First-principles data

With hybrid DFT (HSE06), we obtain for palladium at the magnesium position in periclase (MgO) (charge -1, spin 1/2, about D4h symmetry, nucleus: Mg with 6 O at 2.09 to 2.13 Å, 2.95 Å from the atom with the most spin, mean of 4 alike) (remark: the isotropic part lacks core polarization) a principal ²⁵Mg hyperfine value (smallest in size) of 0.24 MHz, a principal ²⁵Mg hyperfine value (middle in size) of 0.62 MHz and a principal ²⁵Mg hyperfine value (largest in size) of 0.70 MHz.